DFT results

Al₂InB₂Sb₄As (Imm2) | r²SCAN | harmonic average of the effective mass of holes over crystal directions: 0.164 m0
C12H16CdN2S8 (C2/m), +1.6% biaxial strain in the (010) plane, other dimensions held | HSE06+D3(BJ) (remark: doubtful) | harmonic average of the effective mass of holes over crystal directions: 3.027 m0
AlPtMnTi (F4̄3m) | r²SCAN+SOC | harmonic average of the effective mass of holes over crystal directions: 0.569 m0
In₄ScY₃O₁₂ (Pm) | GGA-PBEsol | harmonic average of the effective mass of holes over crystal directions: 1.577 m0